PBEsol run on InGa4P5 [No. 160], (11-20) surface, film thickness 3.9 Å finished: electron affinity χ = 3.8 eV
PBEsol run on Ba3HfFe2O9 [No. 164], neutral V_Ba (site 2 of 2), relative to the pure elements, supercell of 30 atoms finished: E_form = 7.6 eV
SCAN+rVV10 run on ZrTiTe3 [No. 11], (0 1 0) surface, film thickness 7.6 Å finished: electron affinity χ = 4.6 eV
PBEsol run on In8Al, film with its surfaces parallel to the (100) planes, roughly 10 angstroms thick finished: cell parameter a = 4.329 Å, b-axis lattice constant = 10.13 Å, mean NN distance = 3.068 Å, separation of the outermost nuclei along the surface normal = 8.201 Å
LDA run on PbCdSe2 [No. 160], neutral V_Pb, relative to the pure elements, supercell of 28 atoms (remark: doubtful: it includes the strain energy of another functional's geometry) finished: E_form = 2.5 eV
HSE06 run on Li3AlGa2O6 [No. 8] finished: average volume per atom = 11 Å^3/atom
rVV10 run on TaCoTe2 [No. 14] finished: formation enthalpy = -0.2 eV per atom
r2SCAN+rVV10 run on CoTeI [No. 11], 2D sheet, 2 layers thick finished: electron affinity χ = 4.3 eV
HSE06 run on Nb9Mo7 [No. 221], vanadium-on-Nb substitution (next to 7 Mo and 1 Nb), 1 of 18 replaced finished: density of electronic states g(E) within roughly 0.4 eV on either side of the Fermi level = 0.641 states/eV per atom
LDA run on Pd2AuSi4 [No. 166], Ge_Si (7-fold site), 1 of 28 replaced finished: density of electronic states g(E) within roughly 0.4 eV on either side of the Fermi level = 0.315 states/eV per atom
LDA run on SnPt2O6, sheet finished: ionisation energy = 7.3 eV
SevenNet-l3i5 (machine-learned potential) run on CaSiO3-walstromite, S_O (site 1 of 9), 1 of 36 replaced finished: substitution energy E_sub = 4.0 eV